First-principles data

Within r2SCAN+rVV10, OPoTh (No. 129) is found to have an energy separation between the two highest valence bands of 0.00 eV. Mn6FeZnN2 (P4/mmm) was studied in DFT-r2SCAN, where its mean atomic volume equals 12 Å³ per atom. CrInO6Ta (No. 102) was studied in r2SCAN+U, where its C11 equals 273 GPa, its C12 equals 185 GPa, its C13 equals 165 GPa, its C33 equals 409 GPa, its C44 equals 48.5 GPa and its C66 equals 208 GPa. Cl6CsPaTl (No. 163) was studied in r2SCAN+rVV10, where its site-projected magnetic moment of Pa equals 0.92 μB. Within r2SCAN+U, F4SnV (No. 15) is found to have an E above hull of 108 meV per atom, a density of 4.65 g cm⁻³ and a ΔHf (incl. SOC) of -2.620 eV per atom. CrF6Na (No. 2) was studied in r2SCAN+U, where its formation energy per atom equals -2.5 eV per atom. The 193Ir Mössbauer resonance in Ge3IrLa2Ni4 (No. 115) was studied in DFT-r2SCAN, where its isomer shift (IS) at the Ir site relative to Ir metal equals 1.05 mm/s. Within DFT-r2SCAN, LiSr2Pt2Al (Ibam) is found to have an avg. Im ε_inter for λ from 800 to 2500 nm of 32.